We ran hybrid DFT (HSE06) on N replacing Si in zincblende Si₀.₅Ge₀.₅ in F4̄3m (an ordered alloy, charge 0, spin 1/2, about Td symmetry, nucleus: Ge with 4 Si at 2.40 to 2.41 Å, 7.05 Å from the atom with the most spin, mean of 12 alike) (remark: rough, as it's sensitive to the k-mesh; the isotropic part lacks core polarization) and found that its smallest-magnitude principal value of the ⁷³Ge hyperfine tensor is -4.16 MHz, its ⁷³Ge principal hyperfine coupling constant of intermediate magnitude is -4.17 MHz and its largest-magnitude principal value of the ⁷³Ge hyperfine tensor is -4.24 MHz.
We ran hybrid DFT (HSE06) on B replacing Ge in hexagonal GeO₂ (charge 0, spin 1/2, about C1 symmetry, nucleus: Ge with 4 O at 1.74 Å, 4.43 Å from the atom with the most spin) (remark: the isotropic part lacks core polarization) and found that its smallest-magnitude principal value of the ⁷³Ge hyperfine tensor is 0.76 MHz, its ⁷³Ge principal hyperfine coupling constant of intermediate magnitude is 0.79 MHz and its largest-magnitude principal value of the ⁷³Ge hyperfine tensor is 0.81 MHz.
We ran hybrid DFT (HSE06) on a vacancy of Ge next to a vacancy of Ge in diamond-cubic Ge in Fd-3m (at the measured lattice, charge -3, spin 1/2, about C1 symmetry, nucleus: Ge with 3 Ge at 2.48 to 2.50 Å, 3.34 Å from the atom with the most spin) (remark: probably depends on the cell's size; sensitive to the k-mesh; rough, as it's sensitive to the k-mesh; the isotropic part lacks core polarization) and found that its smallest-magnitude principal value of the ⁷³Ge hyperfine tensor is -82.0 MHz, its ⁷³Ge principal hyperfine coupling constant of intermediate magnitude is -82.7 MHz and its largest-magnitude principal value of the ⁷³Ge hyperfine tensor is -95.0 MHz.